First-principles data

Q: What does r²SCAN+rVV10 give for příbramite (CuSbSe2)?
A: The intralayer electron effective mass is 0.44 m_e, the electron effective mass for density of states calculations is 1.4 m_e, the NC (300 K) is 4.1e+19 cm⁻³, the splitting between the lowest and second-lowest conduction bands is 0.00 eV, the hole eff. mass is 1.7 m_e and the in-plane mh* is 1.5 m_e.

Task: estimate the r²SCAN+rVV10 result for LiYI4 in P2/m.
Answer: intralayer electron effective mass 0.66 m_e, electron effective mass for density of states calculations 1.7 m_e, NC (300 K) 5.5e+19 cm⁻³, splitting between the lowest and second-lowest conduction bands 1.32 eV, hole eff. mass 1.3 m_e and in-plane mh* 2.6 m_e

Task: estimate the r²SCAN+rVV10 result for ReTl2Br6 in P-1, No. 2.
Answer: intralayer electron effective mass 1.4 m_e, electron effective mass for density of states calculations 3.7 m_e, NC (300 K) 1.8e+20 cm⁻³, energy separation to the next conduction band of the same spin 0.03 eV, hole eff. mass 3.2 m_e and in-plane mh* 2.3 m_e

Task: estimate the r2SCAN result for ZnBi2O4 in C2/m, No. 12.
Answer: intralayer electron effective mass 0.46 m_e, electron effective mass for density of states calculations 0.62 m_e, NC (300 K) 1.2e+19 cm⁻³, splitting between the lowest and second-lowest conduction bands 1.40 eV, hole eff. mass 1.1 m_e and in-plane mh* 0.97 m_e

Q: What does r²SCAN+rVV10 give for RuTlBr6 in C2/m, No. 12?
A: The intralayer electron effective mass is 3.3 m_e, the electron effective mass for density of states calculations is 5.9 m_e, the NC (300 K) is 3.6e+20 cm⁻³, the energy separation to the next conduction band of the same spin is 0.01 eV, the hole eff. mass is 5.2 m_e and the in-plane mh* is 5.4 m_e.

Task: estimate the r²SCAN+rVV10 result for LiHCl2 in Cm, No. 8.
Answer: intralayer electron effective mass 0.61 m_e, electron effective mass for density of states calculations 0.52 m_e, NC (300 K) 9.3e+18 cm⁻³, splitting between the lowest and second-lowest conduction bands 1.97 eV, hole eff. mass 1.6 m_e and in-plane mh* 4.3 m_e

Task: estimate the r²SCAN+rVV10 result for PdTlCl6 in C2/m, No. 12.
Answer: intralayer electron effective mass 2.1 m_e, electron effective mass for density of states calculations 7.0 m_e, NC (300 K) 4.6e+20 cm⁻³, energy separation to the next conduction band of the same spin 0.00 eV, hole eff. mass 5.4 m_e and in-plane mh* 3.6 m_e

Q: What does r²SCAN+rVV10 give for CdBiCl in Cm, No. 8?
A: The intralayer electron effective mass is 0.18 m_e, the electron effective mass for density of states calculations is 0.34 m_e, the NC (300 K) is 5.1e+18 cm⁻³, the splitting between the lowest and second-lowest conduction bands is 1.61 eV, the hole eff. mass is 0.63 m_e and the in-plane mh* is 0.48 m_e.

Q: What does r²SCAN+U+rVV10 give for FeRe2O8 in C2/m?
A: The intralayer electron effective mass is 1.3 m_e, the electron effective mass for density of states calculations is 1.1 m_e, the NC (300 K) is 3e+19 cm⁻³, the energy separation to the next conduction band of the same spin is 0.51 eV, the separation between the spin-up and spin-down conduction band minima is 0.48 eV and the hole eff. mass is 4.8 m_e.

Task: estimate the r²SCAN+rVV10 result for C2H5ClN6PbS in P21/c, No. 14.
Answer: intralayer electron effective mass 2.9 m_e, electron effective mass for density of states calculations 4.7 m_e, NC (300 K) 2.6e+20 cm⁻³, splitting between the lowest and second-lowest conduction bands 0.00 eV, hole eff. mass 4.2 m_e and in-plane mh* 3.1 m_e

Task: estimate the r²SCAN+rVV10 result for Nb2SiTe4 in P21/c, No. 14.
Answer: intralayer electron effective mass 0.33 m_e, electron effective mass for density of states calculations 0.81 m_e, NC (300 K) 1.8e+19 cm⁻³, splitting between the lowest and second-lowest conduction bands 0.08 eV, hole eff. mass 0.90 m_e and in-plane mh* 0.75 m_e

Q: What does r²SCAN+rVV10 give for UAs2O6 in C2/m, No. 12?
A: The intralayer electron effective mass is 12 m_e, the electron effective mass for density of states calculations is 28 m_e, the NC (300 K) is 3.7e+21 cm⁻³, the splitting between the lowest and second-lowest conduction bands is 0.00 eV, the hole eff. mass is 1.4 m_e and the in-plane mh* is 1.2 m_e.